Task: estimate the r2SCAN meta-GGA result for MgNSc$_{3}$ (C2/m, No. 12) (remark: metallic, and in good metals electrons carry most of the heat).
Answer: Pugh's ratio B/G 1.83, compressional wave velocity 6.52 km/s, v$_{t}$ 3.67 km/s, average speed of sound 4.08 km/s, θ$_{D}$ 455 K and κ$_{min}$ 1.1 W/m·K

Task: estimate the r2SCAN meta-GGA result for GaRhS3 (Pnma).
Answer: Pugh's ratio B/G 1.92, compressional wave velocity 4.25 km/s, v$_{t}$ 2.36 km/s, average speed of sound 2.62 km/s, θ$_{D}$ 284 K and κ$_{min}$ 0.66 W/m·K

Q: What does r2SCAN meta-GGA give for Sc5Zn4In (P4/mmm) (remark: metallic, and in good metals electrons carry most of the heat)?
A: The Pugh's ratio B/G is 1.71, the compressional wave velocity is 5.25 km/s, the v$_{t}$ is 3.01 km/s, the average speed of sound is 3.35 km/s, the θ$_{D}$ is 372 K and the κ$_{min}$ is 0.87 W/m·K.

Task: estimate the r2SCAN+rVV10 result for InS$_{3}$Sc (Cmc2$_{1}$, No. 36).
Answer: Pugh's ratio B/G 2.05, compressional wave velocity 4.27 km/s, v$_{t}$ 2.32 km/s, average speed of sound 2.59 km/s, θ$_{D}$ 270 K and κ$_{min}$ 0.61 W/m·K